Computed values

hexagonal Laves phase HfFe₂ / r2SCAN meta-GGA / formation energy from the elements: -0.24 eV atom⁻¹
Mn4Co5Ga (space group P4/mmm), (102) surface / r2SCAN meta-GGA / surface formation energy: 2.18 J/m²